First-principles data

| Crystal | Case | Theory | Remark | Result |
|---|---|---|---|---|
| MeOH adsorbed on Ge(110), with one H on each top Ge atom | coverage 0.74 per nm², intact | RPBE-D3//r2SCAN+rVV10 | not checked against measurements | binding energy to the surface (negative if bound) -0.21 eV |
| adsorbed NO on Rh(111) with preadsorbed CH2CHCH2 at 3.0 per nm² | periodic surface cell of 1.01 square nanometres | rev-vdW-DF2 | this method missed its lab check on clean surfaces | ΔE_ads (negative for stable adsorption) -2.76 eV; E_ads − E_ads(clean surface), positive if weaker -0.08 eV |
| Cl adsorbed on the Al/Ni-terminated NiAl(110) surface with 22.4 preadsorbed Ni atoms per nm² | periodic surface cell of 0.94 square nanometres | optB88-vdW//rev-vdW-DF2 | the same calculation in rev-vdW-DF2 missed its lab check on clean surfaces; the surface itself rearranges; the layer rearranges into a lower form than its reference | ΔE_ads (negative for stable adsorption) -3.91 eV; E_ads − E_ads(clean surface), positive if weaker -0.62 eV |
| W(CO)6/monolayer WSe2, freestanding | not dissociated, surface concentration 0.66E14 cm-2 | RPBE-D3//r2SCAN+rVV10 | not checked against measurements | binding energy to the surface (negative if bound) -0.46 eV |
| N2H4 on Ru(0001) with 1.9 preadsorbed MeCp ligands per nm² | periodic surface cell of 1.59 square nanometres | r2SCAN+rVV10//rev-vdW-DF2 | the same calculation in rev-vdW-DF2 missed its lab check on clean surfaces | ΔE_ads (negative for stable adsorption) -1.24 eV |
| HF adsorbed on Al-terminated D023-ZrAl3(110) | - | rev-vdW-DF2 | this method missed its lab check; some starts fell apart, so it may be short-lived | ΔE_ads (negative for stable adsorption) -0.29 eV |
| SiH4 on Mo3Si(110) with Si termination and an Cl precoverage of 8.9 per nm² | periodic surface cell of 1.35 square nanometres | optB88-vdW//rev-vdW-DF2 | the same calculation in rev-vdW-DF2 missed its lab check on clean surfaces | ΔE_ads (negative for stable adsorption) -0.20 eV |
| SiBr4 adsorbed on H-terminated Si(111), with one H on each top Si atom | not dissociated, surface concentration 0.87E14 cm-2 | HSE06-D3//r2SCAN+rVV10 | not checked against measurements | binding energy to the surface (negative if bound) -0.54 eV |
| ZrCl4 on NH2-functionalized α-cristobalite SiO2(101) (4.9 NH2 per nm²) | not dissociated, surface concentration 0.61E14 cm-2 | rev-vdW-DF2//r2SCAN+rVV10 | not checked against measurements; the surface is metastable, as it has a lower form | binding energy to the surface (negative if bound) -1.42 eV |
| SiHCl3 on tetragonal MoSi2(112), Si-terminated, precovered with C6H6 (1.8 nm⁻²) | periodic surface cell of 1.65 square nanometres | rev-vdW-DF2 | this method missed its lab check on clean surfaces | ΔE_ads (negative for stable adsorption) -0.61 eV |
| TiI4 adsorbed on Al-terminated γ-TiAl(110) precovered with 6.6 C2H5 per nm² | periodic surface cell of 1.37 square nanometres | rev-vdW-DF2 | this method missed its lab check on clean surfaces; the surface itself rearranges; the program warned about an electronic state; may include a further rebuilding of the surface | ΔE_ads (negative for stable adsorption) -0.65 eV |
| Co(Me-amd)2 adsorbed on Co/Si-terminated CoSi(100) precovered with 20.5 Co per nm² | 1.56 nm² cell, Me-amd: N,N'-dimethylacetamidinate | optB88-vdW//rev-vdW-DF2 | the same calculation in rev-vdW-DF2 missed its lab check on clean surfaces | ΔE_ads (negative for stable adsorption) -5.45 eV; E_ads − E_ads(clean surface), positive if weaker -0.55 eV |